{"formula": "orthorhombic Ta3W2Os", "sg": "Cmmm, #65", "xc": "DFT-r2SCAN", "enthalpy of formation [eV atom⁻¹]": -0.28}
{"formula": "BaGaAlTe4", "sg": "P4/nbm", "case": "(100) surface", "xc": "RPBE", "remark": "relaxed again to a volume 10% larger than its try's", "RPBE ΔE_ads(*H) [eV]": 1.18}